Computed values

A (100)-oriented surface of tetragonal Sc₉Sb₅O₅ in P4/n was studied in r²SCAN, where its adsorption energy of whole H2 in r2SCAN equals -0.24 eV.
A (110)-oriented surface of cubic Na₃Ir₄Ge₄ in I4̄3m was studied in GGA-PBEsol, where its surface energy equals 1.18 J/m2.